Computed values

Ni2 Pd3 in #83 (element: Ni) was studied in r2SCAN, with a core hole, where its average Ni 2p3/2 binding energy (core-hole method) equals 851.49 eV and its site-to-site spread in Ni 2p3/2 binding energy (max − min) equals 0.00 eV.